Calculated properties

According to GGA-PBEsol, intermetallic HfTaFe4 (P-3m1) (remark: doubtful: two programs disagree under PBEsol) has a D(E) averaged from about 0.4 eV below to about 0.4 eV above E_F of 1.188 states/eV per atom.
According to GGA-PBEsol, CrV2MoN4 (P-3m1) (+2% biaxial strain in the (0001) plane, other dimensions held) has a D(E) averaged from about 0.2 eV below to about 0.2 eV above E_F of 0.401 states/eV per atom, an energy relative to the unstrained structure of 16.97 meV per atom and a direction-averaged in-plane stress σ_ip (positive for tension) of 15.39 GPa.
At the r²SCAN level, intermetallic TiV2Fe (Immm) shows an incompressibility of 199 GPa.
At the GGA-PBEsol level, intermetallic YCo (Cmcm) (uniaxially strained by -2% along [100]) shows a theoretical E_gap of 0.00 eV.